Calculated properties

Crystal & Symmetry & System & Functional & Remark & Result & measured \\
\hline
gaseous GaHF & - & name: fluorohydridogallium & PBE0-D3(BJ)//ωB97X-D3(BJ) & not checked against measurements & ionisation energy (vertical) 9.09 eV; ionization energy (adiabatic) 7.98 eV; vertical electron affinity 1.26 eV; electron affinity E(optimized neutral) − E(optimized anion) 1.64 eV; vertical detachment energy of the anion 1.89 eV & - \\
aqueous oxidation of the Si-H bond of SiH-H on an edge of a ten-atom cage cut from silicon and capped with H, as on a (100) face (a cluster model of silicon) by HO2⁻ & - & with 3 extra water molecules treated explicitly, 1 mol L⁻¹ etchant, oxidation via a multistep mechanism & LC-ωPBE-D3(BJ)/SMD//B3LYP-D4 & this method missed its lab check & Gibbs free energy of the reactant complex relative to the separated reactants at 25 °C 31.5 kJ mol⁻¹; Gibbs energy of activation Δ‡G for TS1 measured from the isolated reactants (formation of the Si-O bond, 25 °C) 40.7 kJ mol⁻¹; ΔG(INT) vs. separated reactants (adduct, 25 °C) 27.8 kJ mol⁻¹; Gibbs energy at 25 °C of the second activated complex (formation of H–O, scission of Si–H and O–O, transfer of hydrogen) taking the separated reactants as zero 100.2 kJ mol⁻¹; relative Gibbs energy of the post-reaction complex (25 °C, separated reactants as zero) -409.8 kJ mol⁻¹ & - \\
water-induced In–Sb bond scission in aqueous In(OH)$_2$(H$_2$O)-SbH$_2$ (a molecular model of InSb) & - & hydrolysis in pure water, 3 additional explicit water molecules & PBE0-D3(BJ)/SMD//B3LYP-D4 & this method missed its lab check; includes the metal's uptake of water; the metal may hold too few waters & Gibbs free energy of the reactant complex relative to the separated reactants at 25 °C -13.3 kJ mol⁻¹; Gibbs energy of the first transition state relative to the separated reactants (2 H transfers, 25 °C) 110.0 kJ/mol; G(intermediate) − G(separated reactants) at 25 °C (bond intact, no new metal-bound group other than water) 66.2 kJ mol⁻¹; relative Gibbs energy of the post-reaction complex (25 °C, separated reactants as zero) 68.5 kJ mol⁻¹ & - \\
Si$_{32}$C$_{16}$O$_{48}$H$_{32}$ model of organosilicate glass (SiCOH) in which one bridge in four is CH$_2$ & - & one CO2 molecule, site of lowest insertion energy in one supercell, nearest atom of the unperturbed glass 3.02 Å from its center, tightest contact O–H 2.64 Å & r2SCAN+rVV10 & not checked against measurements; the glass is a bond-switching model & solution energy (relative to the free gas, negative if bound) -0.41 eV; zero-point energy (ZPE) contribution to the energy of solution 0.02 eV & - \\
4H-carborundum & - & interstitial cobalt atom ($\mathrm{Co_{i}}$) & G0W0 from r2SCAN + r2SCAN relaxation energies & a lower state may be missing; less sure for a partly filled d or f shell; a charge may not be stable; the host's gap may be too narrow; not converged with the cell's size; not checked against measurements & transition level ε(-/0) measured from the VBM 1.90 eV & - \\
Rh5Ge3 & Pbam & r2SCAN structure, axes c < a < b & r2SCAN meta-GGA & - & v$_F$ (Fermi-surface average) 2.61 ×10⁵ m/s & - \\
cobalt disilicide (CoSi$_2$) & Fm$\bar{3}$m & fluorite phase, (111)[$\bar{1}$$\bar{1}$2] shear deformation with the remaining strain components free to relax & r2SCAN meta-GGA & past the first instability in r2SCAN & lowest phonon frequency on a small supercell's q-grid at shear strain γ = 14% (zone-center acoustic modes omitted, negative for an unstable mode) -2.57 THz; lowest phonon frequency on a small supercell's q-grid at shear strain γ = 24.5% (zone-center acoustic modes omitted, negative for an unstable mode) -5.17 THz; lowest phonon frequency on a small supercell's q-grid at shear strain γ = 38.5% (zone-center acoustic modes omitted, negative for an unstable mode) -6.29 THz & - \\
clean bixbyite In$_2$O$_3$(111) surface & - & C atom (in C2H6N; bonded to 3 H and N; one of 2 alike) of the adsorbed product of the step SiMe3(NMe2) → SiMe3* + NMe2*, coverage 0.56 × 10¹⁴ cm⁻² & r2SCAN on r2SCAN+rVV10 geometries & the product may have lower forms & ground-state partial charge on C from Bader analysis 0.39 e; Bader atomic charge q(C) in the core-hole final state, hole charge counted -0.75 e; adsorbate's uptake of Bader electrons in response to core ionisation (overstates the charge transfer) 0.22; range of initial-state C 1s core-level shifts among like atoms (max − min) 0.34 eV & - \\
amorphous In-Ga-Zn-O (In:Ga:Zn = 4:2:3) & - & O atom (bonded to 1 In and 2 Ga at 1.80 to 2.17 Å), quenched structure 2, no defects & r2SCAN meta-GGA & such values missed their lab check; a learned potential made the glass & C_Q(¹⁷O) 5.01 MHz; quadrupole asymmetry parameter η 0.45 & - \\
AuCu3-type ScIn3 & Pm-3m & - & DFT (PBEsol) & - & lattice constant a 4.451 angstrom & a = 4.477 Å (Cu3Au type) \\
ZrSi2 & Cmcm & Al on Zr's site & RPBE & not checked against measurements & formation energy relative to the most stable Al site in the extreme Zr-rich limit, where a native defect has zero formation energy 4.23 eV; formation energy relative to the most stable Al site in the extreme Si-rich limit, where a native defect has zero formation energy 0.00 eV; relative formation energy of Al (most stable site = 0) at chemical potentials midway between the two limits 2.02 eV & - \\
the asymmetric 45.0° tilt grain boundary about [110], (-2 2 7)/(-5 5 3) in fcc Cu & - & - & r2SCAN meta-GGA & a lower structure may exist; may depend on the cell's size & area-normalised excess volume 0.19 angstrom; shortest Cu–Cu interatomic distance 2.32 angstrom & - \\